Simulation summary

Compound  Symmetry  System  Functional  Remark  Isotropic component of the ⁹¹Zr hyperfine tensor [MHz]
monoclinic zirconium dioxide  P21/c  (Sc_Zr + C_O) complex, charge 0, spin 1/2, on the O site with 3 Zr at a mean 2.09 Å, about C1 symmetry, nucleus: Zr with 6 O at 2.04 to 2.34 Å and 1 C at 2.41 Å, 2.41 Å from the atom with the most spin  PBEsol on HSE06 geometries  this charge is never the stable one; the isotropic part is numerically unsure by about 3 MHz; the isotropic part lacks core polarization  -27.0
ordered Hf0.5Zr0.5O2  Pc  (O_i + Ta_Hf) complex, polar orthorhombic phase, Hf and Zr in alternate (001) planes, charge -2, spin 1/2, about C1 symmetry, nucleus: Zr with 7 O at 2.03 to 2.30 Å, 3.42 Å from the atom with the most spin  DD-PBE0 on HSE06 geometries  hardly checked against measurements for such a metal; the isotropic part is numerically unsure by about 3 MHz; the isotropic part lacks core polarization  -3.75